First-principles data

| Compound | Space group | System | Functional | Birefringence at 589 nm |
|---|---|---|---|---|
| KCoO2 | I-42d | gap: own, wavelength: 589, thickness: 500 | r²SCAN+U | 0.082 |